DFT results

Task: estimate the DFT-PBEsol result for tetragonal In$_2$Cd$_2$Sr [I4/mmm, No. 139].
Answer: net magnetic moment μ 0.0 μB per atom

Q: What does r2SCAN+rVV10 give for orthorhombic Be$_2$CoLa [Cmmm, No. 65]?
A: The net magnetic moment μ is 0.0 μB per atom.

Task: estimate the r2SCAN+rVV10 result for orthorhombic Hg$_2$GeO$_4$ [Fddd, No. 70].
Answer: net magnetic moment μ 0.0 μB per atom

Q: What does DFT-r2SCAN give for Ca2Ga2Sb [R-3m]?
A: The net magnetic moment μ is 0.0 μB per atom.

Task: estimate the DFT-r2SCAN result for rhombohedral Nb$_2$TiB$_4$C [R-3m, No. 166].
Answer: net magnetic moment μ 0.0 μB per atom

Task: estimate the DFT-r2SCAN result for hexagonal Hg$_3$SbS$_4$Cl [P6$_3$mc, No. 186].
Answer: net magnetic moment μ 0.0 μB per atom

Task: estimate the DFT-r2SCAN result for rhombohedral BaPoF$_6$ [R-3, No. 148].
Answer: net magnetic moment μ 0.0 μB per atom

Task: estimate the DFT-r2SCAN result for trigonal HgNa$_6$C$_{48}$ [P-3m1, No. 164].
Answer: net magnetic moment μ 0.0 μB per atom

Task: estimate the r2SCAN+rVV10 result for CaLu2BiPo2 [P-3m1].
Answer: net magnetic moment μ 0.0 μB per atom

Q: What does DFT-r2SCAN give for Zr6PtCd [Pm-3]?
A: The net magnetic moment μ is 0.0 μB per atom.

Q: What does DFT-r2SCAN give for orthorhombic LaNaGeSe$_4$ [Ama2, No. 40]?
A: The net magnetic moment μ is 0.0 μB per atom.

Task: estimate the r2SCAN+rVV10 result for trigonal TiBF [P-3m1, No. 164].
Answer: net magnetic moment μ 0.0 μB per atom